First-principles data

compound & space group & functional & net magnetic moment μ [μB per atom] \\
\hline
quartz-type BAsO4 & P3121 & r2SCAN & 0.0 \\
cesium tellurite (Cs2TeO3) & P-3 & r²SCANh & 0.0 \\
Co2TiO4 & Imma & PBE & 0.0 \\
SrPb3 & P6_3/mmc & LDA & 0.0 \\